Computed values

melt-quenched amorphous 73.5SnO2-8.1In2O3-13GeO2-5.4SiO2 (mol%); r²SCAN+rVV10 (remark: a learned potential made the glass); gravimetric density 6.148 g/cm^3; Young's modulus 107.910 GPa; average cation coordination number 5.657; mean nearest-neighbour bond distance 2.041 Å; formation energy E_f -1.792 eV per atom